DFT results

1. NbS$_{5}$Se$_{3}$W$_{3}$ (P3m1, trigonal), neutral V$_\text{S}$ center (site 2 of 5), 36-atom cell, from the pure elements: rev-vdW-DF2 formation energy E$_{f}$ 3.69 eV